DFT results

- bare (010) surface plane of NiSi (Pnma indexing, shortest cell edge along b), reaction Ru(tmm)(CO)3 → Ru(tmm)(CO)2* + CO* (Ru(tmm)(CO)3 = tricarbonyl(trimethylenemethane)ruthenium) at a full inhibitor layer of aniline (bound by aniline → C6H6N* + H*; 2.7 per nm²), 10 Pa gas pressure, 1.13 nm² cell: transition-state theory on r²SCAN+rVV10 (remark: not checked against measurements; from a constrained structure, not a true saddle; the slab has a lower form; with estimated vibrations) Arrhenius parameter E<sub>a</sub> for the rate constant from the adsorbed state at 250 °C 1.04 eV, log10 A (s⁻¹), reaction from the adsorbed state, 250 °C 10.9, log10 of the surface reaction rate constant relative to the adsorbed state, k in s⁻¹, T = 250 °C 1.0, log10 of the rate constant of the reverse reaction in s⁻¹ at 250 °C 11.2, lg(r<sub>f</sub> / s⁻¹) per site, reverse reaction excluded, T = 250 °C -5.8
- InGaZnO<sub>4</sub> (R3m) doped with aluminum to 7.7×10²⁰ atoms/cm³ (6.25% of the gallium sites), crystalline, separate Ga and Zn layers, periodic dopants (q = 0), undoped r2SCAN cell, w/o SOC: TASK on r²SCAN geometries (remark: not checked against measurements) v<sub>doped</sub>/v<sub>undoped</sub> (conduction band velocity, supercell folding corrected, at the filling level for one electron per dopant) 0.99, fraction of spectral weight remaining in the unfolded conduction band at the one-electron-per-dopant filling level 100 %, Al-projected weight of the conduction band at the E<sub>F</sub> expected for one electron per dopant 0.3 %, site-projected conduction-band weight (replaced atom, before doping, at the level reached with one electron per dopant) 1.1 %
- a-TiO<sub>2</sub> slab with 4.1 surface OH per nm², reaction EtOH → OEt* + H* (by O-H scission; EtOH = ethanol), 10 Pa gas pressure, 1.46 nm² cell: transition-state theory on rev-vdW-DF2//r²SCAN+rVV10 (remark: this method missed its lab check on sticking probabilities; one patch of a glass that a learned potential made; the product can fall back, so it assumes a further step that takes 1 s; the saddle may be that of another motion; with estimated vibrations) log₁₀ of the net reaction rate per surface site (s⁻¹) at 150 °C, side reactions ignored -5.7, log₁₀ of the net reaction rate per surface site (s⁻¹) at 250 °C, side reactions ignored -7.0, log₁₀ of the net reaction rate per surface site (s⁻¹) at 350 °C, side reactions ignored -7.9, log₁₀ of the net reaction rate per surface site (s⁻¹) at 450 °C, side reactions ignored -8.6
- quartz (SiO<sub>2</sub>) [P3<sub>2</sub>21], oxygen self-interstitial adjacent to a phosphorus substitutional on silicon, defect charge +1, C1 point symmetry: HSE06 at r²SCAN's lattice average distance between the defect P atom and 4 neighboring O atoms 1.532 Å, length of the defect's O-O bond 1.430 Å
- polar orthorhombic (Pca21) Hf0.5Zr0.5O2 with Al on 6.25% of the cation sites and compensating vacancies on 1.56% of the O sites, (001) film at 0% biaxial strain, one quasi-random Hf15Zr15Al2O63 cell: DFT-r2SCAN (remark: not checked against measurements) mean static relative permittivity at constant strain 25.8, static relative permittivity ε<sub>r</sub> along the film normal at constant strain 30.1, mean electronic dielectric constant 4.76, static dielectric constant along the long a axis at fixed strain 20.5, static relative permittivity ε<sub>r</sub> along the b axis at constant strain 26.9, static k value along the polar c axis at fixed strain 30.1
- amorphous InGaZnO4, O vacancy (charge +1; the missing O was bonded to 1 In and 2 Ga; nearest metals Ga at 2.2 Å, In at 2.3 Å, Ga at 2.9 Å, In at 2.9 Å and Zn at 3.6 Å): DFT-r2SCAN (remark: not checked against measurements; a learned potential made the glass; this form is never the stable one in HSE06) standard deviation σ of the entire In, Ga and H hyperfine pattern in ESR 185.6 mT, standard deviation of the full EPR spectrum due to In, Ga and H hyperfine splittings excluding the largest-contributing nucleus 50.2 mT, unpaired-spin participation ratio relative to the cell size (about 170 atoms) 0.052
- polar orthorhombic (Pca21) ZrO<sub>2</sub> with 12.5% Ge on the cation sites, the dopants clustered on neighbouring sites, Zr<sub>28</sub>Ge<sub>4</sub>O<sub>64</sub> cell at its equilibrium lattice parameters: r²SCAN+rVV10 (remark: not checked against measurements; uncertain, as one strain is very soft) K<sub>VRH</sub> 197 GPa, G<sub>H</sub> 88 GPa
- phenol adsorbed on Si(100)-(2×1), with one H on each dimer atom, molecular adsorption, coverage 0.85 nm⁻²: RPBE-D3//r²SCAN+rVV10 (remark: not checked against measurements) adsorption energy E<sub>ads</sub> (negative = exothermic) -0.36 eV
- Al [Fm-3m], randomly located oxygen interstitial defects (O_i), concentration of 12.0 per 100 host sites, no thermal vibrations, isotropic average: LDA + Kubo-Greenwood on PBEsol geometries (remark: not checked against measurements) residual electrical resistivity 32.9 μΩ cm, residual resistivity per unit defect concentration 2.7 μΩ cm per % of sites
- atomic H adsorbed on Rh(111) precovered with 6.0 NH per nm², 1.01 nm² cell: rev-vdW-DF2 (remark: this method missed its lab check on clean surfaces) ΔE<sub>f</sub> (vs. H<sub>2</sub>(g)) -0.41 eV, change in E<sub>ads</sub> with respect to the pristine surface (positive = less strongly bound) 0.11 eV
- a-InGaZnO (In:Ga:Zn = 3:2:1) with one O atom replaced by N: HISS (remark: a learned potential made the glass; not checked against measurements, and a related check on crystals missed) σ(ΔE<sub>rxn</sub>) over sites for filling V_O from ½N<sub>2</sub> (q = 0 → -1, E<sub>F</sub> = E<sub>C</sub>) 0.51 eV, σ(ΔE<sub>rxn</sub>) over sites for filling V_O from ½N<sub>2</sub> (q = +2 → -1, E<sub>F</sub> = E<sub>C</sub>) 0.67 eV
- rutile-phase TiO<sub>2</sub>, (111) epi layer, fully strained to IrO<sub>2</sub>, sp. gr. C2/m: HSE06 on r²SCAN+rVV10 geometries (remark: not checked against measurements; its symmetry isn't settled) computed band gap 3.47 eV
- gas-phase DEA reaction SiFBr<sub>3</sub> + e⁻ → SiFBr<sub>2</sub> + Br⁻: CCSD(T)//ωB97X-D3(BJ) (remark: not checked against measurements) E<sub>th</sub> (thermochemical, 0 K) 0.66 eV
- bixbyite In2O3 [Ia-3], Al on In's site next to C on O's site, in its lowest form at each charge: DD-r²SCAN (remark: not checked against measurements) charge-state +2 relaxation volume, Fermi level pinned to the valence band edge 7.7 Å3, relaxation volume of the defect with charge +2, electron chemical potential at the CBM 19.1 Å3, minimum dE_f/dε over defect orientations for biaxial tensile strain in the (001) plane, q = +2, E<sub>F</sub> at the VBM -174 meV/%, largest (most positive) strain derivative of the formation energy among defect orientations, (001) biaxial tension, charge state +2, Fermi level at the valence band maximum 83 meV/%, minimum ∂E<sub>form</sub>/∂ε over orientations, uniaxial tension along [110] with lateral relaxation, charge state +2, Fermi level at E<sub>v</sub> -91 meV/%, max ∂E<sub>form</sub>/∂ε for [110] uniaxial stress, tension positive, maximum taken over orientations, charge state q = +2, ε<sub>F</sub> = VBM 78 meV/%
- a free-standing (101) film of 6 cation layers cut from polar orthorhombic (Pca21) Hf0.5Zr0.5O2, polar axis c, Hf and Zr in alternate planes, with 1 × (OH⁻ added on the positive face and H⁺ added on the negative face) per 37 Å² cell: r²SCAN+rVV10 (remark: not checked against measurements) ECN of cation layer 1 from the P+ surface 5.2, ECN of cation layer 2 from the P+ surface 6.8, ECN of cation layer 3 from the P+ surface 6.8, ECN of cation layer 4 from the P+ surface 6.7, ECN of cation layer 5 from the P+ surface 6.4, ECN of cation layer 6 from the P+ surface 5.0
- 4H-SiC [P6<sub>3</sub>mc], beryllium substitutional on carbon, quasi-cubic C site, spin moment 2 μB in charge state 0 and 1 μB in charge state -1: DD-r²SCAN (remark: the same atoms are lower as another defect; the spin is unsure; such values missed their lab check) lattice relaxation energy in charge state 0, starting from the relaxed structure of charge state -1 0.45 eV, dimensionless Huang–Rhys coupling constant S for the defect relaxing in charge state 0 from its charge -1 geometry 7.8, effective phonon energy ħΩ in charge state 0, along the 0/-1 configuration coordinate 51 meV, lattice relaxation energy in charge state -1, starting from the relaxed structure of charge state 0 0.44 eV, dimensionless Huang–Rhys coupling constant S for the defect relaxing in charge state -1 from its charge 0 geometry 7.7, effective phonon energy ħΩ in charge state -1, along the 0/-1 configuration coordinate 51 meV
- the aqueous conversion of [Sn(OH)5(H2O)]⁻ (octahedral, singlet) to [Sn(OH)5]⁻ (trigonal bipyramidal, singlet), balanced by liquid water: ωB97M-V/SMD//B3LYP-D4 with 12 explicit outer waters and a learned potential's vibrations (remark: not checked against measurements; unsure by about 10 kJ/mol) ΔG⦵ at 25 °C 21.0 kJ/mol
- Cu(111) (clean surface), Br atom (in Br2Ge; bonded to Ge, and to 3 Cu of the surface; one of 2 alike) of reacted GeBr4 (split into Br2Ge (on Cu) and 2 × Br (on Cu)), coverage 1.14 × 10¹⁴ cm⁻²: r²SCAN on r²SCAN+rVV10 geometries (remark: other products may be lower) Bader atomic charge q(Br) in the electronic ground state -0.44 e, Bader charge on Br in the core-hole state, including the charge of the hole 0.01 e, ΔN<sub>Bader</sub> of the adsorbate (core-hole state minus ground state, overestimates charge transfer) 0.72
- Sc adatom on the Al/Sc-terminated L1_2-Al<sub>3</sub>Sc(211) surface, most stable bulk-truncated termination: DFT-PBEsol (remark: not checked against measurements) effective formation energy E<sub>f</sub>,eff at T = 300 °C, referenced to the stoichiometric bulk 1.36 eV
- gaseous tin tetrafluoride (SnF4), Sn atom (bonded to 4 F), free molecule: r²SCAN ΔSCF on r²SCAN+rVV10 geometries (remark: its calibration, in a metal, may not carry over) tin 3d5/2 ionisation energy referred to the vacuum level and calibrated against one measured line 496.12 eV
- free-standing 2H-WSe<sub>2</sub> monolayer with Zn at the W site: DFT-HSE06 (remark: not checked against measurements) neutral defect formation energy referenced to hcp Zn and bcc W 4.39 eV
- Pt [Fm-3m], free-standing 0.45 nm thick (111) film, 2 atomic layers: PBEsol + non-self-consistent spin-orbit coupling DOS at E<sub>F</sub> 2.38 states/(eV atom)
- ZrN [Fm-3m], isolated 1.37 nm thick (100) slab, conduction along [001] at 300 K, 6 atomic planes thick: DFT-r2SCAN (remark: not checked against measurements) G<sub>ball</sub>/W 15.0 G₀/nm, ballistic Landauer conductance per cross-sectional area G/A 0.848 ×10¹⁵ S/m², (G<sub>bal</sub>/A)/(G<sub>bal</sub>/A)_bulk 0.807, electrical conductivity normalized to the bulk value for the same constant relaxation time 0.753
- monoclinic HfO<sub>2</sub>, tungsten substitutional on hafnium, charge -2, spin 1, about C1 symmetry, nucleus: W with 6 O at 2.03 to 2.36 Å, part of the defect and with the most spin: PBEsol on HSE06 geometries (remark: transition-metal guests' couplings missed their lab check; this charge is never the stable one; much of the isotropic part may be the PAW potential's error; the PAW potential made test molecules' isotropic parts too large; the orbital term is left out, and may be large; the isotropic part lacks core polarization) ¹⁸³W Fermi contact coupling a<sub>iso</sub> -81.5 MHz
- Ir(111), with a quarter layer of O in fcc hollows (2×2), surface O atom (bonded to Ir, and to Hf of the adsorbate; 0.8 Å above the adsorbate-free surface's top heavy atom) beside reacted HfI4 (split into HfI3 (on Ir and O) and I (on Ir)), coverage 0.98 per nm²: r²SCAN on r²SCAN+rVV10 geometries (remark: other products may be lower) Bader atomic charge q(O) in the electronic ground state -1.01 e, Bader charge on O in the core-hole state, including the charge of the hole -0.70 e
- gaseous GaMe2(SMe), name: (methanethiolato)dimethylgallium: ωB97X-D3(BJ) gallium–carbon distance (centre to ligand) 1.960 Å, distance between Ga and S 2.197 Å, angle C-Ga-C 127 degrees, smallest C–Ga–S valence angle 116 degrees, widest C–Ga–S angle 117 degrees
- amorphous In-Ga-Zn oxide (In:Ga:Zn = 2:1:2), Zn atom (bonded to 5 O; 3.87 Å from the defect) at interstitial H (charge +1; as a hydroxyl; nearest metals Ga at 2.4 Å, In at 2.4 Å, In at 2.7 Å, Zn at 2.8 Å and Zn at 3.0 Å): LAK on r²SCAN geometries (remark: such values missed their lab check; a learned potential made the glass) nuclear quadrupole coupling constant C_Q of ⁶⁷Zn -7.3 MHz
- polar orthorhombic (Pca21) Hf<sub>0.5</sub>Zr<sub>0.5</sub>O<sub>2</sub> with Lu on 12.5% of the cation sites and Nb on 12.5% of the cation sites, 0 GPa, Hf<sub>12</sub>Zr<sub>12</sub>Lu<sub>4</sub>Nb<sub>4</sub>O<sub>64</sub> quasirandom supercell, single configuration, single domain, 1-axis on the long axis, 3-axis on the polarization vector as defined from cubic fluorite: DFT-PBEsol (remark: not checked against measurements) C44 82 GPa, C55 82 GPa, C66 120 GPa
- single adsorbed Ru atom at a B step on Ru(0001) with a triangular microfacet and an ordered Al in every third edge site: transition-state theory on RPBE with PBEsol's prefactor (remark: the same calculation in r2SCAN+rVV10 missed its lab check on barriers; functionals disagree on its spin; the added element's arrangement is assumed) per-path rate constant for hopping along the foot of the step at 25 °C 69 s⁻¹, per-path rate constant for hopping along the foot of the step at 100 °C 8200 s⁻¹, per-path rate constant for hopping along the foot of the step at 250 °C 1.9e+06 s⁻¹, per-path rate constant for hopping along the foot of the step at 400 °C 3.9e+07 s⁻¹
- gaseous triethoxyborane (B(OEt)3), C atom (bonded to 3 H and C; one of 3 alike), free molecule: r²SCAN ΔSCF on r²SCAN+rVV10 geometries carbon 1s ionisation energy referred to the vacuum level and calibrated against one measured line 290.51 eV, XPS chemical shift of C 1s vs. C bonded to 4 H in CH<sub>4</sub>(g) -0.33 eV, C 1s BE shift, initial-state part (reference: C bonded to 4 H in gas-phase CH<sub>4</sub>) 0.22 eV, final-state contribution to the C 1s core-level shift relative to C bonded to 4 H in gas-phase CH<sub>4</sub> -0.55 eV
- gaseous AlF2I, name: difluoroiodoaluminium: binary-encounter-Bethe (BEB) theory on Hartree-Fock orbitals with an ωB97M-V threshold (remark: not checked against measurements) k<sub>iz</sub> (Maxwellian, T<sub>e</sub> = 2 eV) 2.3e-16 m³/s, k<sub>iz</sub> (Maxwellian, T<sub>e</sub> = 3 eV) 1.9e-15 m³/s, k<sub>iz</sub> (Maxwellian, T<sub>e</sub> = 5 eV) 1.2e-14 m³/s, k<sub>iz</sub> (Maxwellian, T<sub>e</sub> = 10 eV) 6.2e-14 m³/s
- SiH<sub>2</sub>Cl(ads) → SiHCl(ads) + H(ads) on the Mo(110) surface: optB88-vdW//rev-vdW-DF2 (remark: the same calculation in rev-vdW-DF2 missed its lab check) barrier height from the adsorbed reactant to the transition state 0.13 eV